La₃InTe₂ in C2/m, monoclinic, temperature: 300
functional: HSE06
remark: without scattering by electrons; metallic, and in good metals electrons carry most of the heat; the lattice part leaves out scattering by electrons, so may be too high
lattice thermal conductivity in its best direction at 300 K by the Boltzmann equation in HSE06: 12.41 W/(m K)
mean lattice thermal conductivity with one isotope of each element at 300 K by the Boltzmann equation in HSE06: 11.08 W/(m K)
lattice thermal conductivity along a at 300 K by the Boltzmann equation in HSE06: 11.98 W/(m K)
lattice thermal conductivity along b at 300 K by the Boltzmann equation in HSE06: 9.13 W/(m K)
lattice thermal conductivity along c at 300 K by the Boltzmann equation in HSE06: 12.06 W/(m K)

wurtzite magnesium monoxide
functional: HSE06
lattice thermal conductivity in its best direction at 300 K by the Boltzmann equation in HSE06: 123.38 W/(m K)
rise in the lattice thermal conductivity in HSE06 at 300 K with one isotope of each element: 11.0 %

rhombohedral lanthanum aluminium oxide, temperature: 300
functional: HSE06
lattice thermal conductivity in its best direction at 300 K by the Boltzmann equation in HSE06: 10.72 W/(m K)
mean lattice thermal conductivity with one isotope of each element at 300 K by the Boltzmann equation in HSE06: 8.96 W/(m K)
share of the heat-carrying phonons' scattering that is by four-phonon collisions at 300 K by the Boltzmann equation in HSE06: 10.0 %
free path beyond which half of the heat is carried at 300 K by the Boltzmann equation in HSE06: 3.8 nm
lattice thermal conductivity along a at 300 K by the Boltzmann equation in HSE06: 8.07 W/(m K)
lattice thermal conductivity along b at 300 K by the Boltzmann equation in HSE06: 8.07 W/(m K)
experiment: thermal conductivity = 0.32 W/(cm K) (single crystal, substrate at superconducting YBCO bolometer operating temperature)

Zn₂GaO₂N in P6₃mc, hexagonal, temperature: 300
functional: HSE06
lattice thermal conductivity in its best direction at 300 K by the Boltzmann equation in HSE06: 58.48 W/(m K)
mean lattice thermal conductivity with one isotope of each element at 300 K by the Boltzmann equation in HSE06: 57.38 W/(m K)
share of the heat-carrying phonons' scattering that is by four-phonon collisions at 300 K by the Boltzmann equation in HSE06: 8.0 %
free path beyond which half of the heat is carried at 300 K by the Boltzmann equation in HSE06: 275.7 nm
lattice thermal conductivity along a at 300 K by the Boltzmann equation in HSE06: 58.48 W/(m K)
lattice thermal conductivity along b at 300 K by the Boltzmann equation in HSE06: 58.48 W/(m K)

NdZnSbO in P4/nmm, tetragonal, temperature: 300, grain: 20
functional: HSE06
lattice thermal conductivity in its best direction at 300 K by the Boltzmann equation in HSE06: 3.94 W/(m K)
mean lattice thermal conductivity with one isotope of each element at 300 K by the Boltzmann equation in HSE06: 3.34 W/(m K)
share of the heat-carrying phonons' scattering that is by four-phonon collisions at 300 K by the Boltzmann equation in HSE06: 10.0 %
free path beyond which half of the heat is carried at 300 K by the Boltzmann equation in HSE06: 10.8 nm
lattice thermal conductivity along a at 300 K by the Boltzmann equation in HSE06: 3.94 W/(m K)
lattice thermal conductivity along b at 300 K by the Boltzmann equation in HSE06: 3.94 W/(m K)

Ga3BO6 in Pnma, temperature: 300
functional: HSE06
lattice thermal conductivity in its best direction at 300 K by the Boltzmann equation in HSE06: 5.27 W/(m K)
mean lattice thermal conductivity with one isotope of each element at 300 K by the Boltzmann equation in HSE06: 4.74 W/(m K)
share of the heat-carrying phonons' scattering that is by four-phonon collisions at 300 K by the Boltzmann equation in HSE06: 7.8 %
free path beyond which half of the heat is carried at 300 K by the Boltzmann equation in HSE06: 20.8 nm
lattice thermal conductivity along a at 300 K by the Boltzmann equation in HSE06: 4.15 W/(m K)
lattice thermal conductivity along b at 300 K by the Boltzmann equation in HSE06: 4.53 W/(m K)

Sn₂GeSi in I4̄2d, tetragonal
functional: HSE06
lattice thermal conductivity in its best direction at 300 K by the Boltzmann equation in HSE06: 62.94 W/(m K)

CaGaO(BO3) in Ccc2
functional: HSE06
lattice thermal conductivity in its best direction at 300 K by the Boltzmann equation in HSE06: 4.08 W/(m K)